With r²SCAN+rVV10, we obtain for C₈H₇KO₂Se (P2₁/c) a monolayer thickness t (top to bottom atomic plane) of 15.21 angstrom, a basal spacing of the crystal of 14.76 angstrom and a minimum interatomic separation between neighbouring layers of 2.28 angstrom.